DFT results

- manganese ruthenium silicide MnRuSi₂ (space group No. 4): MACE-MPA-0 (machine-learned potential) formation energy -0.60 eV/atom
- palladium indium tin antimonide Pd₄InSn₂Sb (space group No. 139): r2SCAN+rVV10 calculated band gap 0.00 eV